ZrGeTe4 in Cmc21 by r2SCAN+rVV10 -> m*_DOS,h 0.52 m₀, 300 K effective density of valence-band states NV 9.5e+18 cm⁻³, energy offset between the first and second valence bands 0.14 eV
Fr2O (francium oxide) in R-3m by r2SCAN+rVV10 -> Fr-site Vzz 10.7 ×10²¹ V/m², asymmetry parameter of the electric field gradient at Fr 0.00, O-site Vzz -0.44 ×10²¹ V/m², asymmetry parameter of the electric field gradient at O 0.00, magnitude of e²qQ/h at the O site 0.271 MHz, position of the highest-frequency peak in the oxygen NQR spectrum 0.081 MHz
LiBa3RuIrO9 in P63mc by r²SCAN -> 300 K effective density of valence-band states NV 2.4e+20 cm⁻³, energy offset ΔE to the next same-spin valence band 0.01 eV, magnitude of the VBM offset between spin channels 0.28 eV
RhZn4Ga in C2/c by r²SCAN -> enthalpy of formation -0.22 eV atom⁻¹
zinc indium antimonide Zn2InSb2 in P-3m1 by r2SCAN+rVV10 -> minimum Zn–Sb interatomic distance 2.73 Å, minimum In–Sb interatomic distance 3.11 Å
YPd4 in Imma by r²SCAN -> Y 4d electron count per atom (filled states) 1.9, occupied Y 4d band centre relative to EF -2.69 eV, Pd 4d electron count per atom (filled states) 9.3, occupied Pd 4d band centre relative to EF -2.50 eV
ordered K0.5Na0.5AlBr4 in R-3 by r2SCAN+rVV10 -> K-site Vzz -0.26 ×10²¹ V/m², asymmetry parameter of the electric field gradient at K 0.00, magnitude of e²qQ/h at the K site 0.375 MHz, position of the highest-frequency peak in the potassium NQR spectrum 0.187 MHz, Na-site Vzz -0.086 ×10²¹ V/m², asymmetry parameter of the electric field gradient at Na 0.00
MgAgZnGa2 intermetallic in Cmcm by r²SCAN -> enthalpy of formation -0.01 eV atom⁻¹
O5TeZn2 in C2/c by r²SCAN -> O 2p electron count per atom (filled states) 5.2, centre of gravity of the occupied O 2p states with respect to the top of the valence band -2.88 eV
Ta4Nb3Pt intermetallic in P4/mmm by r²SCAN -> C11 311 GPa, C12 162 GPa, C13 157 GPa, C33 315 GPa, C44 81.5 GPa, C66 87.5 GPa
C2H10CrN2O4 in P212121 by r2SCAN+U+rVV10 -> energy above the hull (EAH) 198 meV/atom, calculated density 1.77 g cm⁻³
soddyite (U2SiO8·2H2O) by r²SCAN -> electron effective mass me* along the b direction 12 m₀, a-axis electron effective mass 24 m₀, effective electron mass in the c direction 48 m₀